orthorhombic Al6Co5Fe [No. 65], (010) face, 12.0 Å film by DFT (LDA) -> density of states within about 0.2 eV of the Fermi level 0.733 states/eV per atom
AlB2-type CrB2 [No. 191], (10-11) face, 5.8 Å film by DFT-HSE06 -> density of states within about 0.2 eV of the Fermi level 0.132 states/eV per atom, spin polarisation near the Fermi level 18.33 %, largest spin moment on one atom 1.747 μB